Within HISS, the (11-20) surface of YNi4ZnSn2 (space group R-3m) (10.5 Å film) (remark: doubtful: it includes the strain energy of another functional's geometry) is found to have a surface formation energy of 1.40 J m-2.

Within DFT (PBEsol), Pb substituting for Ge (site 2 of 2) in SrCaRh2Ge2 (space group P4mm) (12.5% Pb) is found to have a near-Fermi-level density of states (DOS, window half-width ≈ 0.4 eV) of 0.589 states/eV per atom.

a (100)-oriented RbCrI3 surface (space group C2/m) (t_film = 20.4 Å) was studied in DFT (PBEsol), where its calculated VBM–CBM gap equals 0.00 eV.

Within DFT (PBEsol), Ti4GaAlN2 (space group P-6m2) (remark: without LO-TO splitting) is found to have a top zone-centre optical mode of 617 1/cm.

Within rev-vdW-DF2, MgFeNi2C (space group P4/mmm) is found to have a near-Fermi-level density of states (DOS, window half-width ≈ 0.4 eV) of 0.747 states/eV per atom, a spin polarization near EF of -5.47 % and a highest spin moment of any atom of 0.316 Bohr magnetons.

Within r²SCAN+SOC, a neutral Ba vacancy (4-fold site) in Ba4MgIn (space group P4/mmm) (calculated in a cell of 24 atoms) is found to have a near-Fermi-level density of states (DOS, window half-width ≈ 0.4 eV) of 1.062 states/eV per atom.

Rb2AgPS4 (space group P-1) was studied in DFT (PBEsol), where its mean atomic volume equals 26.6 Å³ per atom.

Within DFT (r2SCAN), Zr2Ru3NiGe3 (space group Amm2) is found to have a near-Fermi-level density of states (DOS, window half-width ≈ 0.4 eV) of 0.616 states/eV per atom, a Voigt–Reuss–Hill shear modulus of 63.58 GPa, an aggregate Young's modulus Y (VRH) of 171.7 GPa, a Poisson's ratio from the Hill-averaged bulk and shear moduli of 0.350, a polycrystalline longitudinal sound velocity of 5.532 km/s and a transverse wave speed cT in a polycrystalline solid of 2.654 km/s.

A neutral W-on-Rh antisite in W3RhB3 (space group Cmcm) (42-atom cell, from the pure elements) was studied in DFT (PBEsol), where its ΔEf equals 1.22 eV.

A neutral La vacancy (14-fold site) in La3Pt2Cu2Ge4 (space group Immm) (33-atom cell) was studied in DFT (r2SCAN), where its near-Fermi-level density of states (DOS, window half-width ≈ 0.4 eV) equals 0.580 states/eV per atom.

Within DFT (PBEsol), Ge incorporated on the Ga sublattice in Ga2TaSbO8 (space group Cmmm) (1 out of 8) (remark: doubtful) is found to have a net spin magnetisation per cell of 0.183 Bohr magnetons and a highest spin moment of any atom of 0.021 Bohr magnetons.

Ti3WRu2 (space group P4/mmm) was studied in LDA (VWN), where its near-Fermi-level density of states (DOS, window half-width ≈ 0.2 eV) equals 0.590 states/eV per atom.

Within r²SCAN+D3(BJ)-ATM, a neutral In vacancy (site 2 of 4) in In4AlN5 (space group Cm) (calculated in a cell of 30 atoms) is found to have a net spin magnetisation per cell of 3 Bohr magnetons and a highest spin moment of any atom of 0.701 Bohr magnetons.

Within DFT (r2SCAN), a (11-20)-oriented SrCu2Sn surface (space group R-3m) (t_film = 6.7 Å) is found to have an electron work function of 3.94 eV.

Within DFT (PBEsol), a (110)-oriented Zr3TaSi2 surface (space group Fmm2) (t_film = 11.3 Å) is found to have a surface formation energy of 2.41 J m-2.

A neutral Cu vacancy in BaCuBiTe3 (space group P-1) (36 atoms per supercell, pure elements as reference) was studied in r²SCAN+D3(BJ)-ATM (remark: doubtful: it includes the strain energy of another functional's geometry), where its ΔEf equals 0.28 eV.

Within DFT (r2SCAN), In incorporated on the Al sublattice (3-fold site) in YAl3C3 (space group P6_3/mmc) (1 out of 18) is found to have an energy of substitution of 2.62 eV.

FeTeS (space group P2/m) was studied in DFT (PBEsol), where its mean atomic volume equals 17.3 Å³ per atom.

Within DFT (r2SCAN), a 2D sheet of In2TeS is found to have a unit-cell edge length a of 4.123 Å and a thickness excluding van der Waals radii of 5.298 Å.

Ir incorporated on the Nb sublattice in L12 NbRu3 (space group Pm-3m) (1 out of 8) was studied in OFR2, where its near-Fermi-level density of states (DOS, window half-width ≈ 0.4 eV) equals 1.058 states/eV per atom.

Within DFT (PBEsol), La incorporated on the Sr sublattice (site 2 of 2) in Sr8AuAs5 (space group I-4) (1 out of 16) (remark: doubtful: the result may have an error that comes from the set-up or the analysis) is found to have a highest spin moment of any atom of 0.086 Bohr magnetons.

Within DFT (PBEsol), Ga incorporated on the Fe sublattice in FeAl6 (space group Cmcm) (1 out of 4) is found to have a near-Fermi-level density of states (DOS, window half-width ≈ 0.4 eV) of 0.439 states/eV per atom.

A neutral Ge self-interstitial in GeSi2 (space group Pmna) (calculated in a cell of 24 atoms) was studied in DFT (r2SCAN), where its calculated energy separation between the highest filled and lowest empty states equals 0.000 eV.

Within MS-B86bl, a (001)-oriented rock-salt americium phosphide surface (t_film = 14.0 Å) is found to have a net magnetic moment μ of 3.00 μB/atom.